| Formula | Space group | Case | Theory | Remark | Result |
|---|---|---|---|---|---|
| monoclinic hafnia | P2_1/c | Ta on the Hf site (Ta_Hf), charge-state-specific ground-state geometry | DD-r2SCAN | not checked against measurements | defect relaxation volume for q = 0 -1.0 Å^3 |
| gas-phase reaction Ga(NEtMe)3 + H2S → Ga(NEtMe)2(SH) + HNEtMe | - | - | r2SCAN-D4//PBE0-D3(BJ) | not checked against measurements | ΔH_rxn at 298 K -63.7 kJ mol⁻¹ |
| the reaction TaNF* → TaN* + F* on N-terminated ε-TaN(10-11) | - | - | harmonic transition-state theory on optB88-vdW//rev-vdW-DF2 | the same calculation in rev-vdW-DF2 missed its lab check on barriers | log₁₀ of the forward rate constant kf (s⁻¹) at 200 °C 3.3; log₁₀ of the forward rate constant kf (s⁻¹) at 300 °C 4.9; log₁₀ of the forward rate constant kf (s⁻¹) at 400 °C 6.1; base-10 logarithm of the per-site reverse rate constant in s⁻¹ at 300 °C and unit coverages 6.9 |
| splitting of adsorbed O2 into 2 adsorbed oxygen atoms on the rhodium (111) surface bearing 1.9 acetylacetonate groups per square nanometer | - | 1.57 nm² cell, acac: acetylacetonate | rev-vdW-DF2 | this method missed its lab check on clean surfaces' barriers; any barrier to entering the layer is left out | transition-state energy relative to the gas-phase reactant -1.72 eV |
| amorphous SiO2 with 4.1 OH per 100 Å² of surface | - | reaction Mo(CO)6 → Mo(CO)5* + CO at a full inhibitor layer of 2,2,6,6-tetramethyl-3,5-heptanedione (enol) (bound by Hthd + OH* → C11H19O2* + H2O; 1.4 per nm²), less one molecule per cell,, at a gas pressure of 10 Pa, in a 1.45 nm² simulation cell | transition-state theory on HSE06-D3(BJ)//r2SCAN+rVV10 | not checked against measurements; from a constrained structure, not a true saddle; one patch of a glass that a learned potential made; the slab has a lower form; with estimated vibrations | Arrhenius Ea of the reaction from the adsorbed state at 250 °C 1.50 eV; log10 of the forward rate constant from the adsorbed state (s⁻¹) at 250 °C -2.3; log10 of the back-reaction rate constant in s⁻¹ at 250 °C 5.1; log10 of the probability of reaction per gas-surface collision at 250 °C -11.0 |
| MoSe2/WSe2/MoSe2 trilayer with AbA CaC AcA stacking (bottom to top) | - | bottom-up stacking notation, uppercase anions, strained into a commensurate 1×1 cell | rev-vdW-DF2 | not checked against measurements | lattice parameter 3.296 Å; binding energy per pair of adjacent layers 22.72 meV Å⁻²; electrostatic potential jump from the vacuum below to the vacuum above 54.4 mV; vertical electric polarisation P_2D (upwards taken as positive) 0.482 pC/m |
| neutral Ar atom interacting with a neutral Pb atom in vacuum | - | zero of energy at infinitely separated atoms, lowest electronic state obtained | scalar-relativistic ωB97M-V | not checked against measurements; lacks spin-orbit coupling, which matters here | interaction energy at a separation of 1 Å 182.8 eV; interaction energy at a separation of 1.1 Å 123.8 eV; interaction energy at a separation of 1.2 Å 85.18 eV; interaction energy at a separation of 1.3 Å 59.02 eV; interaction energy at a separation of 1.4 Å 41.02 eV; interaction energy at a separation of 1.5 Å 28.54 eV |
| pristine Ru(10-10) | - | reaction aniline → NHPh* + H* (by N-H scission), slab cell with a surface area of 0.92 nm² | rev-vdW-DF2//r2SCAN+rVV10 | not checked against measurements; its electronic state is in doubt; r2SCAN+rVV10's magnetism here may be an artefact | reaction energy to the adsorbed products relative to the separated reactants (annealed surface) -3.49 eV |
| an isolated pair of neutral Al and Sc atoms | - | lowest electronic state found, spin-unrestricted | scalar-relativistic MP2 | unlike r2SCAN's | 2M_S at R = 1.1 Å 0.00; 2M_S at R = 1.8 Å 0.00; 2M_S at R = 2 Å 4 |
| gas-phase dissociation TaPhF4 → TaPhF3 + F | - | - | B2GP-PLYP-D3(BJ)//ωB97X-D3(BJ) | not checked against measurements | bond dissociation energy at 0 K 6.21 eV |
| aqueous transformation of the reactants HF and Ga(OH)2(NHGa(OH)2(H2O))(H2O) into the products Ga(OH)2(NH2)(H2O) and GaF(OH)2(H2O) | - | 1 molar in pure water, molecules treated as undissociated, explicit solvent omitted | LC-ωPBE-D3(BJ)/SMD//B3LYP-D4 | checked against only a few measurements; the continuum hydrates HF too weakly | ΔG_rxn at 25 °C -52.5 kJ mol⁻¹ |
| amorphous InGaZnO4 of low density (4.75 g/cm³) | - | Ga atom (neighbours O at 1.76, 1.84, 1.86 and 1.89 Å; nearest metal Ga at 2.81 Å), defect-free, quenched sample 5 | r2SCAN ΔSCF | not checked against measurements; a learned potential made the glass | XPS chemical shift ΔEb of the Ga 2p level relative to its mean in the defect-free film -0.25 eV |
| LaPdCd2 | Cmcm | r2SCAN-relaxed structure, a < c < b | DFT-PBEsol | - | average carrier speed at the Fermi level 5.12 ×10⁵ m/s |
| HMe-amd adsorbed on Si-terminated NiSi2(111) | - | HMe-amd: N,N'-dimethylacetamidine | rev-vdW-DF2 | this method missed its lab check on binding energies | ΔG_ads (harmonic approximation, 200 °C, 10 Pa) -0.03 eV; ΔG_ads (harmonic approximation, 300 °C, 10 Pa) 0.25 eV; ΔG_ads (harmonic approximation, 400 °C, 10 Pa) 0.52 eV |
| Al(N(CH3)2)2Cl* decomposition to Al(N(CH3)2)2* + Cl* on the Al termination of RuAl(100) | - | - | optB88-vdW//rev-vdW-DF2 | this method puts whole depositions too far uphill | ΔEr (each adsorbed species calculated separately) 0.57 eV |
| surface reaction CH3CH2CH2_ads → CH3CHCH2_ads + H_ads on NiSi(010) terminated by both Ni and Si atoms (axis convention b < a < c) | - | - | harmonic transition-state theory on r2SCAN+rVV10//rev-vdW-DF2 | the same calculation in rev-vdW-DF2 missed its lab check on barriers | log₁₀ of the forward rate constant kf (s⁻¹) at 200 °C 1.1; log₁₀ of the forward rate constant kf (s⁻¹) at 300 °C 3.3; log₁₀ of the forward rate constant kf (s⁻¹) at 400 °C 4.8; base-10 logarithm of the per-site reverse rate constant in s⁻¹ at 300 °C and unit coverages -2.3 |